compound & symmetry & functional & result \\
\hline
CuZnSe2 & R3m & DFT-r2SCAN & ratio of absorption cross-section to particle volume for a small sphere suspended in water at wavelengths of 400 to 700 nm 7.6 μm²/μm³; ratio of absorption cross-section to particle volume for a small sphere suspended in water at wavelengths of 700 to 1350 nm 36 μm²/μm³ \\
Li2Ni3F8 & C2/m & r²SCAN+U & Weiss temperature θ$_{W}$ 14 K \\
C11H15N5O6 & P21 & r²SCAN+rVV10 shifted to the HSE06 gap & refractive index at 589 nm for light polarized at 40° to a 1.65; refractive index for 589 nm light polarised parallel to the b-axis 1.81; principal refractive index at 589 nm (axis inclined 45° to c) 2.31 \\
Pd$_{5}$AgAs$_{2}$ & Immm, No. 71 & DFT-r2SCAN & arsenic 4p occupation number per atom 3.4; occupied As 4p band center relative to the Fermi level -4.63 eV \\
CuScSe$_{2}$ & Pnma, No. 62 & DFT-r2SCAN & hole eff. mass (b direction) 0.43 m₀; hole effective mass along the c axis 0.71 m₀; hole effective mass along a 0.82 m₀ \\
Ti2PdZn & I4/mmm & DFT-r2SCAN & N_3d(E$_{F}$) of Ti in states/(eV·Ti atom) 1.07; N_4d(E$_{F}$) of Pd in states/(eV·Pd atom) 0.28; N_3d(E$_{F}$) of Zn in states/(eV·Zn atom) 0.021 \\
AgSnGeS$_{4}$ & Imma, No. 74 & DFT-r2SCAN & ΔE$_{f}$ -0.29 eV per atom \\
Li$_{4}$PbCu$_{3}$F$_{12}$ & Im$\bar{3}$, No. 204 & r²SCAN+U & fluorine 2p occupation number per atom 5.7; VBM-referenced center of mass of the occupied F 2p partial DOS -2.65 eV \\